First-principles data

vdW-DF2 predicts that strontium replacing barium (SrBa) in Cu3LaBa2O6 (P4/mmm) (site fraction 1/4) has an energy of substitution of 0.17 eV.
PET-OMAD-S (machine-learned potential) predicts that sulfur replacing carbon (SC) in ZrHfCN (R3m) (site fraction 1/7) has an energy of substitution of 0.12 eV.